| compound | symmetry | system | method | calculated band gap [eV] |
|---|---|---|---|---|
| ordered LaCsSe0.5S0.5Te | Pm, #6 | - | hybrid DFT (HSE06) | 2.33 |
| ordered BaSe0.5Te0.5 (001) surface | Pmmn, #59 | 9.6 Å thin film | GW (G0W0@PBE) | 3.01 |
| ordered Ga0.5Al0.5Sb (110) surface | I-42d, #122 | 8.7 Å thin film | DFT-LDA | 0.70 |
| Pt2AuSn4 | - | (0001)-cut slab, about 9 Å thick, orientation given in the ordered crystal's axes, with aluminum in place of the outermost tin | hybrid DFT (HSE06) | 0.00 |
| Nb7S12 | C2/m, #12 | two-dimensional structure, number of layers: 1 | PBEsol+DMFT | 0.00 |
| Cs2HgBr (001) surface | Cmcm, #63 | 7.7 Å thin film | hybrid DFT (HSE06) | 0.00 |
| YIr4Ge6 | I-42m, #121 | - | hybrid DFT (HSE06) | 0.00 |
| ordered CdAl0.25Ga0.75AsS | R3m, #160 | - | hybrid DFT (HSE06) | 1.54 |
| PtPd4Bi | C2/m, #12 | - | hybrid DFT (HSE06) | 0.00 |
| CsNaCd2Sb2 | P-3m1 | (11-20) surface, 9.7 Å film | r2SCAN+D3(BJ)-ATM | 0.93 |
| RbNaTeBr6 (11-20) surface | P312, #149 | 11.0 Å thin film | DFT (r2SCAN) | 0.99 |
| K5CuBi2 | R-3m, #166 | - | r2SCANh | 1.02 |